Q: What does r²SCAN give for CuCN (P6mm) (-1.2% biaxial strain in the (11-20) plane)?
A: The hole mass (harmonic mean over directions) is 2.079 m_e, the energy relative to the unstrained cell is 5.317 meV/atom and the mean in-plane stress, positive in tension is -4.346 GPa.

Task: estimate the TPSS result for C3N2Ti6 (#12) (remark: doubtful: it includes the strain energy of another functional's geometry).
Answer: energy of formation -1.32 eV per atom

Q: What does AM05 give for ordered Si0.5Ge0.5 (#115)?
A: The median energy of the optical transitions is 3.506 eV.

Q: What does LDA give for CoTa (#221) (-3% (001) biaxial strain, out-of-plane dimension fixed) (remark: not the ground state)?
A: The density of states within about 0.2 eV of the Fermi level is 1.367 states/eV per atom, the mean Fermi velocity is 3.944 10⁵ m/s, the largest spin moment on one atom is 0.000 μB, the energy relative to the unstrained cell is 40.39 meV/atom and the mean in-plane stress, positive in tension is -17.25 GPa.

Q: What does r²SCAN give for CmCl3 (#176) (applied [11-20]–[1-100] shear of +2.4%)?
A: The largest spin moment on one atom is 6.775 μB, the energy relative to the unstrained cell is 0.762 meV/atom and the shear stress is 0.405 GPa.

Task: estimate the LDA result for GaMnNbRu (#216) (-4.5% biaxial strain parallel to (001)).
Answer: volume 13.0 Å³ per atom

Task: estimate the PBEsol+DMFT result for molybdenum(IV) oxybromide (#12).
Answer: largest lasting moment of a d shell in the paramagnet 0.232 μB, largest instantaneous moment of a d shell 1.720 μB and mass enhancement of the quasiparticles 1.268

Q: What does LAK give for Fe3Mo (Pm-3n) (on the lattice of CrFe3) (remark: doubtful)?
A: The net moment is 1.48 μB per atom.

Task: estimate the WC result for Mo4TaZr (#65) (applied [010]–[001] shear of +1.2%).
Answer: calculated band gap 0.00 eV

Q: What does TASK give for AsCsH (#12)?
A: The hole mass (harmonic mean over directions) is 0.822 m_e.

Task: estimate the HSE12 result for AgAlCu2Ni12 (#2).
Answer: net moment 0.69 μB per atom

Task: estimate the rev-vdW-DF2 result for Nb2S3Se3Ta (#156).
Answer: density of states within about 0.2 eV of the Fermi level 0.593 states/eV per atom